Computed values

formula; symmetry; system; functional; remark; result
LaNiGa3; I4mm, no. 107; -0.75% [001] uniaxial strain; DFT-r2SCAN; -; "density of states within about 0.2 eV of the Fermi energy 0.460 states/eV per atom; strain energy E_s 0.373 meV/atom; uniaxial stress (tension positive) -0.762 GPa"
Hf2Mn3Fe; R-3m, no. 166; +0.75% equibiaxial strain in (10-10); DFT-PBEsol; doubtful: the average over energy may be far from the value at the Fermi level itself, and can even change the other way; density of states within about 0.2 eV of the Fermi energy 0.938 states/eV per atom
NbPt3; Pm-3m, no. 221; +0.75% [001] uniaxial strain; DFT-HSE06; -; "density of states within about 0.2 eV of the Fermi energy 1.091 states/eV per atom; mean Fermi velocity ⟨v_F⟩ 3.072 10⁵ m/s"
LuAuAg; I4mm, no. 107; -; DFT-PBEsol; -; "density of states within about 0.2 eV of the Fermi energy 0.326 states/eV per atom; mean Fermi velocity ⟨v_F⟩ 6.839 10⁵ m/s; polycrystalline shear modulus in the Voigt-Reuss-Hill approximation 45.32 GPa; Young's modulus E in the Hill approximation 119.8 GPa; elastic constant C11 138.7 GPa; elastic constant C12 102.7 GPa"